Formula & System & Functional & Remark & Fermi level at the 0/-2 charge-state crossover, relative to the monolayer MoS2 VBM [eV] & (0/-2) transition level below the conduction band minimum of monolayer MoS2 [eV] & 0/-2 CTL referenced to the VBM of amorphous HfO2 [eV] & Depth of the (0/-2) defect level below the conduction band edge of amorphous HfO2 [eV] \\
\hline
interstitial O atom close to the interface of amorphous HfO2 with single-layer MoS2 & interface 1, depth 5.5 Å into a-HfO2, CN(Hf) = 1 and CN(O) = 1 for charge +1, CN(Hf) = 3 for charge -2 & HSE06+D3(BJ) & one site in one model; includes a wider rearrangement of the stack; the defect moves or rebonds away from this site; its depth differs with its charge; this method missed its lab check & 1.12 & 1.00 & 1.98 & 3.58 \\